Compound; Space group; Case; Functional; Remark; Result
hydroxylated monoclinic HfO2(-111), with 2.3 terminal OH and 2.3 bridging OH per nm²; -; reaction O-H* + BCl3 → O-BCl2* + HCl (first ligand exchange), 1.31 nm² cell; r²SCAN+rVV10; "includes a rearrangement of the surface; other bonds change too"; ZPE correction to E_ads (before reaction) 0.08 eV
monoclinic IGZO; P2/m; complex of N at the O position and Sn at the In position, with its cations ordered, on the In site with 6 O neighbours at a mean 2.19 Å and the O site with 3 In + 1 Zn neighbours at a mean 2.12 Å, net spin 2 μB at charge +2 and 1 μB at charge +1, in a metastable form at charge +1; DFT-HSE06; "one charge is never the lowest (negative U); the pair isn't bound at some charges; such values missed their lab check"; "energy released on relaxing charge state +2 from the equilibrium geometry of charge state +1 to its own 0.78 eV; Huang-Rhys parameter for charge state +2, from the relaxed geometry of charge state +1 27; 1D effective phonon energy ħΩ, charge +2, +2/+1 CCD 23 meV; energy released on relaxing charge state +1 from the equilibrium geometry of charge state +2 to its own 1.03 eV; Huang-Rhys parameter for charge state +1, from the relaxed geometry of charge state +2 30; 1D effective phonon energy ħΩ, charge +1, +2/+1 CCD 29 meV"
adsorbate-free Au(111) surface; -; ordered monolayer of the phosphonic acid C6H7O3P (R-PO(OH)2 → RPO3* + H2, R = phenyl), 4.58 molecules per nm², 2 per cell; BEEF-vdW on rev-vdW-DF2 geometries; "this kind of calculation missed its lab check; such changes were mostly too negative; without the herringbone reconstruction"; overlayer-induced change in work function ΔW 0.08 eV
HNMe2 adsorbed on bare tetragonal SrTiO3(001), SrO-ended; -; coverage 0.83 per nm², intact; r²SCAN+rVV10; the real surface's reconstruction is left out; adsorption energy (negative if bound) -0.86 eV
adsorbate-free Cu(110) surface; -; ordered monolayer of the phosphonic acid C10H6F17O3P (R-PO(OH)2 → RPO3H* + ½ H2, R = 1H,1H,2H,2H-perfluorodecyl), 3.19 molecules per nm², 2 per cell; rev-vdW-DF2; not checked against measurements; surface work function prior to functionalisation 4.73 eV
TiO2 (bulk); I41/amd; etch reaction TiO2(s) + 4 CF3COOH(g) → Ti(CF3COO)4(g) + 2 H2O(g); RPBE//r²SCAN+rVV10; "only r2SCAN+rVV10 has a lab check's verdict; the last uptake includes an O atom's return to its site"; ΔE_rxn per atom removed (overall reaction) 0.79 eV
gaseous GeO2; -; name: germanium dioxide; G0W0@ωB97X-D3(BJ)//ωB97X-D3(BJ); -; "binding energy of the occupied level numbered 1 from the HOMO, degenerate sets counted once 12.0 eV; binding energy of the occupied level numbered 2 from the HOMO, degenerate sets counted once 13.4 eV; binding energy of the occupied level numbered 3 from the HOMO, degenerate sets counted once 13.7 eV; binding energy of the occupied level numbered 4 from the HOMO, degenerate sets counted once 16.7 eV"
monoclinic ZrO2; P21/c; Nb on Zr's site next to Sr on Zr's site, charge 0, spin 1/2, about C1 symmetry, nucleus: Nb with 7 O at 1.83 to 2.30 Å, part of the defect, 3.92 Å from the atom with the most spin; DFT-HSE06; "transition-metal guests' couplings missed their lab check; this charge is never the stable one"; "⁹³Nb Fermi contact hyperfine coupling a_iso -0.25 MHz; axial part (A∥ − A_iso)/2 of the niobium-93 hyperfine tensor 0.23 MHz"
cubic In3AlAs4; P-43m; Bi at the Al position, an ordered alloy; r²SCAN+rVV10 with HSE06 band edges; such peaks were too low in GaN; peak photon energy emitted if hole capture by the 0 charge state is radiative 0.54 eV
solid BiGa(tBu)3(Et)3; -; molecular crystal, space group P21/c, 4 formula units per primitive cell; r²SCAN-D4//rev-vdW-DF2; the same calculation in rev-vdW-DF2 missed its lab check on differences between like compounds; "static sublimation energy without vibrational contributions 111.6 kJ/mol; molar enthalpy of sublimation at T = 298 K, taken as the electronic sublimation energy minus 2RT 106.6 kJ/mol; D4 term of the sublimation energy excluding zero-point and thermal effects 78.3 kJ/mol"
reaction SiH3N(CH3)2* → N(CH3)2* + SiH3* on Si-terminated CoSi2(111) precovered with 3.6 N(CH3)2 per nm²; -; 1.12 nm² cell; harmonic transition-state theory on rev-vdW-DF2; "this method missed its lab check on clean surfaces' barriers; the barrier may be too high, as the path starts above the reactants' lowest state; the layer rearranges into a higher form than its reference, and a lower one may exist; the path may rise further; a lower path may have been missed; only an estimate, as no saddle converged; may be too fast, as any rise to the separated fragments isn't counted"; "log10 kf(200 °C) in s⁻¹ -6.9; log10 kf(300 °C) in s⁻¹ -3.8; log10 kf(400 °C) in s⁻¹ -1.5; base-10 logarithm of the reaction probability per incident gas molecule at 300 °C, if not blocked by the layer -16.5"
amorphous In-Ga oxide (In:Ga = 3:1); -; "O atom (bonded to 3 In and 1 Ga; 3.49 Å from the defect) at an O vacancy (charge 0; the missing O was bonded to 4 In; nearest metals In at 1.5 Å, In at 2.2 Å, In at 2.2 Å, In at 2.5 Å and In at 3.7 Å)"; DFT-r2SCAN; "such values missed their lab check; a learned potential made the glass; the sign means little, as η is near 1"; "¹⁷O C_Q 1.67 MHz; EFG asymmetry parameter η 0.96"
4H-SiC; P63mc; As on Si's site next to F on C's site, 4H polytype, charge 0, on the Si site with 4 C at 1.89 to 1.90 Å and the C site with 4 Si at 1.89 Å, atom: As with 3 C at 1.97 to 2.00 Å and 1 F at 2.56 Å, part of the defect; PBEsol ΔSCF on r²SCAN geometries; such values missed their lab check; ΔEB(As 3d) relative to As_Si (q = +1) -1.84 eV
C-type yttrium oxide; -; complex of Hf at the Y position and Zr at the Y position, charge 0, on the Y site with 6 O at 2.25 to 2.33 Å, atom: O with 1 Hf at 2.02 Å and 2 Y at 2.24 to 2.31 Å, 2.0 Å from the defect; HSE06 ΔSCF on r²SCAN geometries; such values missed their lab check; change in oxygen 1s binding energy from its perfect-crystal value -0.17 eV
model 2 of the amorphous SiO2/amorphous InGaZnO4 heterostructure; -; "O atom (bonded to 2 Si at 1.63 to 1.64 Å with an angle of 126°; 2.7 Å from the defect's centre; 1.1 Å into the amorphous SiO2 from the interface) at an O vacancy with added N (charge -1; 1.7 Å into the amorphous SiO2 from the interface) in a stack"; r²SCAN ΔSCF on HSE06 geometries; "atoms' shifts narrowly missed their lab check; one small model of the interface"; O 1s chemical shift relative to the same atom in the absence of the defect -0.57 eV
reaction Ru(chd)(CO)3* → Ru(chd)(CO)2* + CO* on Ru(10-15) precovered with 11.8 H per nm²; -; 1.69 nm² cell, chd: 1,3-cyclohexadiene; harmonic transition-state theory on optB88-vdW//rev-vdW-DF2; "the same calculation in rev-vdW-DF2 missed its lab check on clean surfaces' barriers; no saddle, as the path falls straight to the products; may be too fast, as any rise to the separated fragments isn't counted"; base-10 logarithm of the reaction probability per incident gas molecule at 300 °C, if not blocked by the layer 0.0
added P atom in a-Ta75Si25; -; relaxed from the largest voids, mean over sites; PBEsol on r²SCAN geometries; "the same calculation in r2SCAN missed its lab check; a learned potential made the glass; a lower path may be missing; other atoms move most in some hops; single hops understate the barrier to diffusion"; "activation energy of the lowest-barrier elementary jump 1.39 eV; solution energy at the easiest hop's saddle against bulk P 0.10 eV"
single ZrSe2 sheet placed on a single polar sheet of CuBiP2Se6; -; √3×√3 on 1×1 cells, rotated by 30°, the polar layer strained to fit, as the polar layer's dipole switches from away from ZrSe2 to toward it; optB86b-vdW; "not checked against measurements; sensitive to the choice of valence shells"; energy change per unit area -0.28 meV Å⁻²
a-InGaZnO (In:Ga:Zn = 5:1:6); -; "Zn atom (bonded to 4 O; 2.45 Å from the defect) at interstitial H (charge -1; as a hydroxyl; nearest metals Zn at 2.4 Å, In at 2.4 Å, Zn at 2.4 Å, In at 2.5 Å and Zn at 2.9 Å)"; DFT-r2SCAN; "not checked against measurements; a learned potential made the glass; the structure isn't a minimum in HSE06; it may ionize in a larger cell; metals trap two of the electrons, and in HSE06 such forms are almost never as stable as charge +1; without the cell's charged background, about 0.2 eV higher per unit of positive charge; with the core hole its sign may differ"; "initial-state ΔBE(Zn 1s) vs. the Zn mean in the defect-free film -0.08 eV; Zn 1s binding energy shift without final-state effects, relative to the same atom in the absence of the defect 0.30 eV"
amorphous In-Ga oxide (In:Ga = 1:5); -; "Ga atom (with a share of the trapped electrons; neighbours O at 1.91, 1.91 and 1.94 Å; nearest metal Ga at 2.49 Å; 2.48 Å from the defect) at an O vacancy holding one H (charge -1; as H on metal; the missing O was bonded to 3 Ga; nearest metals Ga at 1.6 Å, Ga at 1.8 Å, Ga at 2.5 Å, Ga at 3.4 Å and Ga at 3.6 Å)"; DFT-r2SCAN; "such values missed their lab check; a learned potential made the glass; metals trap two of the electrons, and in HSE06 such forms are almost never as stable as charge +1"; "nuclear quadrupole coupling constant C_Q of ⁷¹Ga -22.0 MHz; EFG asymmetry parameter η 0.75"
hydrolysis of the Si-Si bond in SiF3-SiH2F (a cluster model of silicon) in aqueous solution; -; 3 further explicit waters, in pure water, associative path; B3LYP-D4/C-PCM; this method missed its lab check; Gibbs free energy increase at 25 °C between the two points that define the ωB97M-V barrier 86.8 kJ/mol
GeO2 (amorphous); -; reaction Ge-O + CH3OH → Ge-OCH3 + H-O of one molecule with one Ge-O bond, at one 1.74 Å bond picked as typical, with the attacked Ge bonded to 4 O, and the leaving O to 2 Ge at an angle of 126° to the bond; r²SCAN+rVV10; a learned potential made the glass; zero-point contribution to the energy of reaction (referenced to the isolated molecule and pristine glass) 0.09 eV
amorphous In-Ga oxide (In:Ga = 2:1); -; Ga atom (bonded to 5 O at 1.85 to 2.06 Å), defect-free, quenched sample 4; LAK on r²SCAN geometries; "such values missed their lab check; a learned potential made the glass"; nuclear quadrupole coupling constant C_Q of ⁷¹Ga -9.5 MHz
Si-N bond-breaking reaction in wet etching of silicon nitride by aqueous H3PO4 plus H3O⁺ (cluster model Si(NH2)2F-NHSiH3); -; 3 further explicit waters, etchant at 1 mol/L, its parts already together, associative path; ωB97M-V/SMD//B3LYP-D4; "this method missed its lab check; in ωB97M-V/SMD it lies below a neighboring minimum, so is no barrier from that side"; first transition-state free energy referenced to the reactants at infinite separation (silicon–oxygen bond formation, 25 °C) -8.7 kJ/mol